| compound | space group | case | functional | remark | result |
|---|---|---|---|---|---|
| Al2Au | Fm-3m, No. 225 | Cr_Al, rich limits from the elemental reference phases or the onset of spontaneous vacancy formation, neglecting secondary compound phases | RPBE on r²SCAN geometries | not checked against measurements | dissolution energy of Cr from bulk Cr (Au-rich) 0.75 eV; dissolution energy of Cr from bulk Cr (Al-rich) 1.38 eV |
| O diffusion along the coincidence-site-lattice interface between Rh(111) and N-terminated WC-structured TaN(0001) | - | near-coincidence 16:13 cell, rotated through 13.9°, TaN layer under 1.5% and 1.5% in-plane strain | r²SCAN | this method missed its lab check; an idealized interface | interstitial O Em ∥ [-101] 1.35 eV; interstitial O Em ∥ [1-21] 1.35 eV |